First-principles data

[r²SCAN] Mg2CrRh5B2 (space group P4/mbm, No. 127): calculated bandgap = 0.00 eV